DFT results

## tetragonal LiMn3Sb2 (P4/nmm, no. 129)
DFT (r2SCAN) results
bulk modulus: 44 GPa

## orthorhombic V3Si2O8 (Cmce, no. 64)
hybrid DFT (HSE06) results
volume: 10 Å^3/atom

## monoclinic BaHf4N6 (P2/m, no. 10)
DFT (r2SCAN) results
shear modulus: 78 GPa
E-modulus: 200 GPa

## rhombohedral Rb2BaO2 (R-3m, no. 166)
r2SCAN+rVV10 results
bulk modulus: 17 GPa

## orthorhombic Hf2(O2)(PO4)2 (Cmce, no. 64)
DFT (r2SCAN) results
shear modulus: 76 GPa
E-modulus: 199 GPa

## monoclinic Ta2SiTe4 (P2_1/c, no. 14)
r2SCAN+rVV10 results
volume: 26 Å^3/atom

## cubic calcium nitride (Ia-3, no. 206)
DFT (r2SCAN) results
elongation of the equilibrium crystal shape: 1
ECS flatness: 1
surface area fraction of the dominant form on the equilibrium crystal shape: 100 %
Wulff-averaged surface energy: 0.78 J m-2
nanoparticle formation energy (size 5 nm): -0.825 eV atom⁻¹

## monoclinic OsMoN4H2 (Pm, no. 6)
r2SCAN+rVV10 results
density: 7.97 g cm⁻³
E_coh: 4.93 eV atom⁻¹
N(EF): 0.077 per eV per atom

## orthorhombic Cs2Ga2O(BO3)2 (C222_1, no. 20)
DFT (r2SCAN) results
Wulff-averaged surface energy: 0.31 J m-2
surface area fraction of the dominant form on the equilibrium crystal shape: 70 %
ECS flatness: 4.59
elongation of the equilibrium crystal shape: 1.17
equilibrium morphology sphericity: 0.61
nanoparticle formation energy (size 5 nm): -2.220 eV atom⁻¹

## MnP-type vanadium monosulfide
BEEF-vdW results
density: 4.95 g cm⁻³
energy above the convex hull of competing phases: 69 meV/atom
N(EF): 0.67 per eV per atom
experiment: VS (phase not stated): density = 4.89 g/cm³

## MgGeN2 (I-42d)
r2SCAN+rVV10 results
density: 4.45 g cm⁻³
energy above the convex hull of competing phases: 26 meV/atom
E_coh: 4.63 eV atom⁻¹
experiment: MgGeN2 (Pna21): density = 4.41 g/cm³ (X-ray density, X-ray powder diffraction)

## Rb2Mg3Mo6O16 (P-3m1)
hybrid DFT (HSE06) results
calculated bandgap: 2.8 eV